DFT results

Within DFT-r2SCAN, Rh2P on ZnO(10-10) is found to have a specific interface energy γ_i of 1.47 J/m2.

Within DFT-r2SCAN, a Ti2AlN/AlGaN2(10-10) Schottky contact is found to have a specific interface energy γ_i of -2.07 J/m2.

Within DFT-r2SCAN, a MgEr/SiGe(110) Schottky contact is found to have a specific interface energy γ_i of -1.07 J/m2.

a TaCo2Ga/6H-SiC(000-1) Schottky contact was studied in DFT-r2SCAN, where its specific interface energy γ_i equals 2.53 J/m2.